Calculations on Sn(BF4)I (C2/m, monoclinic) with r2SCAN+rVV10 yield a mean Bader charge on tin atoms of 1.33 e, a mean Bader charge on boron atoms of 2.52 e, a mean Bader charge on iodine atoms of -0.37 e and a mean Bader charge on fluorine atoms of -0.87 e.
With r2SCAN, we obtain for TaPtCuZn (F-43m, cubic) a nearest-neighbour Pt–Zn distance of 2.67 angstrom, a nearest-neighbour Ta–Cu distance of 2.67 angstrom and a nearest-neighbour Ta–Pt distance of 2.67 angstrom.
Calculations on ErPdAs (Pnma, orthorhombic) with r2SCAN yield a V/N of 18.7 Å³/atom.
With r2SCAN+rVV10, we obtain for Sr4Ga2Bi5 (P2/m, monoclinic) an interband ε2 at 3 eV of 9.1 and an interband ε2 at 5 eV of 6.7.